Calculated properties

We ran r²SCAN+rVV10 on ZrW2N4 (C2/m) and found that its magnetic moment per atom is 0.0 μB per atom.

When Cr5B (Cmcm) is calculated with r2SCAN, the heat of formation is -0.1 eV atom⁻¹.

We ran r²SCAN+U on the (10-12) face of Mg2VO3 (P-3m1) and found that its VBM depth below vacuum is 2.2 eV.

When RbLuZnWO6 (P2_1) is calculated with r²SCANh, the computed electronic band gap is 4.6 eV.

We ran r²SCAN+rVV10 on Ni2P2O6·10H2O (Cm) and found that its largest atom-resolved magnetic moment is 1.68 μ_B, its Js is 0.00 T and its magnetic energy difference ΔE = E_other − EFM (lowest-energy other order) is -3 meV per magnetic atom.

We ran HSE06 on Ba2PdHfO6 (Fm-3m) and found that its computed minimum direct energy gap is 2.90 eV.

When LaAl3O6 (C2/c) is calculated with r²SCAN+rVV10, the magnetic moment per atom is 0.0 μB per atom.

When LaMn4Sb12 (Im-3) is calculated with r2SCAN, the magnetic moment per atom is 0.0 μB per atom.

We ran r2SCAN on Tl2RaGeTe4 (P21/c) and found that its magnetic moment per atom is 0.0 μB per atom.

In experiments on Al2SiO5 (andalusite, Pnnm), the density is 3.2 g/cm³. When Al2SiO5 (C2/m) is calculated with r2SCAN, the density is 3.63 g cm⁻³, the decomposition energy ΔEd (compound minus competing phases) is 159 meV per atom and the cohesive energy Ec is 6.30 eV atom⁻¹.

We ran HSE06 on Hf3O4H4 (I4/mmm) and found that its computed minimum direct energy gap is 0.64 eV.

We ran r2SCAN on the (20-1) face of K3Sr5Nb4V4O24 (C2) (remark: may be polar) and found that its surface energy per unit area is 1.1 J/m2.

We ran r2SCAN on Al2ZrO5 (P-1) and found that its density is 4.15 g cm⁻³ and its cohesive energy Ec is 6.73 eV atom⁻¹.

When MnFe (Pmmn) is calculated with r2SCAN, the heat of formation is 0.0 eV atom⁻¹.

When NbCO4 (C2/m) is calculated with r²SCAN+rVV10, the atomic volume is 15 Å^3/atom.

We ran r2SCAN on Sc2BiTe (Pbcm) and found that its density is 6.62 g cm⁻³, its decomposition energy ΔEd (compound minus competing phases) is -17 meV per atom, its cohesive energy Ec is 4.26 eV atom⁻¹ and its Fermi-level density of states is 0.50 per eV per atom.